compound & symmetry & functional & remark & formation energy referenced to the I-42d phases of BaGeP2 and BaGeAs2 [meV per atom] \\
\hline
BaGeAsP & I212121 & CAM-B3LYP & doubtful: it includes the strain energy of another functional's geometry & 5.855 \\